First-principles data

Crystal & Functional & Remark & Result \\
\hline
Cmmm Nb5B6(010) on Pm-3m PrHg(110) & r²SCAN+rVV10 & - & work of separation (WoS) 3.14 J m⁻²; closest atomic contact across the interface 2.85 Å; contact potential Vc 0.72 eV \\
rhombohedral Cs₂O(101̄4) deposited on emplectite BiCuS₂(001) & r²SCAN+rVV10 with HSE06 band edges & - & barrier height for holes going from Cs₂O to BiCuS₂ 0.61 eV; barrier height for electrons going from BiCuS₂ to Cs₂O 1.67 eV \\
TaB/Si(110) Schottky contact & r²SCAN with HSE06 band edges & this method failed its lab check & Schottky barrier height for electrons 0.50 eV; Schottky barrier height for holes 0.62 eV \\
RuAl(110) on Sc-ended ScB2(11−21) (aluminium diboride structure) & r²SCAN+rVV10 & - & interfacial cleavage energy 2.89 J m⁻²; work of adhesion (capped at twice the metal surface energy) 2.89 J m⁻²; Young's contact angle 86 deg; equilibrium interfacial distance d0 1.91 Å \\
C-type Gd₂O₃(110) deposited on rhombohedral CaCN₂(011̄2) & r²SCAN+rVV10 with HSE06 band edges & 4f levels left out & barrier height for holes going from Gd₂O₃ to CaCN₂ -1.64 eV; barrier height for electrons going from CaCN₂ to Gd₂O₃ -1.10 eV \\
scheelite-type CaZnF₄(001) deposited on orthorhombic GeSe(001) & r²SCAN+rVV10 with HSE06 band edges & - & barrier height for holes going from CaZnF₄ to GeSe -5.52 eV; barrier height for electrons going from GeSe to CaZnF₄ 0.97 eV \\
Ti₂Pd/Ge(111) Schottky contact & r2SCAN meta-GGA & - & interfacial energy 0.26 J m⁻² \\
Pt₂Ge/3C-SiC(001) Schottky contact & r2SCAN meta-GGA & - & interfacial energy 0.25 J m⁻² \\